DFT results

K2CaCdSb2 (space group No. 115)
functional: DFT (PBEsol)
CBM effective mass: 0.11 m_0

ordered Al0.5Ga1.5Se3 (space group No. 8)
functional: DFT-LDA
remark: doubtful
CBM effective mass: 0.37 m_0

Ga2AlAsSe2S (space group No. 8)
functional: MS2
CBM effective mass: 0.14 m_0

In3Ga3PAs5 (space group No. 25)
functional: r2SCAN meta-GGA
CBM effective mass: 0.04 m_0

KCaI2Br (space group No. 1)
functional: r2SCAN meta-GGA
CBM effective mass: 0.35 m_0

InGa5P4As2 (space group No. 156)
functional: r2SCAN meta-GGA
CBM effective mass: 0.10 m_0

Ba2ScTaO6 (space group No. 123)
functional: DFT-LDA
CBM effective mass: 0.56 m_0

Al4BNPAs3 (space group No. 8)
functional: r2SCAN meta-GGA
remark: doubtful: the gap is so narrow that the bands may be inverted
CBM effective mass: 0.46 m_0